With DFT-PBE, we obtain for the (110) surface plane of zinc-blende indium bismuthide (19.4 Å thick film) (remark: doubtful) a density of states within about 0.2 eV of the Fermi level of 0.062 states/eV per atom.
With DFT-PBEsol, we obtain for the (110) surface plane of Al2MnCu (space group P4/mmm) (4.0 Å thick film) a density of states within about 0.2 eV of the Fermi level of 0.525 states/eV per atom, a spin polarisation near the Fermi level of -42.04 % and a largest spin moment on one atom of 3.192 μB.
Calculations on the (100) surface of TiIrSi2 (space group P21/m) (9.2 Å film) with DFT (LDA) yield a density of states within about 0.2 eV of the Fermi level of 0.675 states/eV per atom.
Calculations on L12 Fe3Pt (space group Pm-3m) with WC yield a density of states within about 0.2 eV of the Fermi level of 1.224 states/eV per atom, a mean Fermi velocity of 3.039 10⁵ m/s, a spin polarisation near the Fermi level of -27.83 % and a largest spin moment on one atom of 2.531 μB. In experiments on it, the ordered moment is 2.7 μB (ordered fcc, for Fe).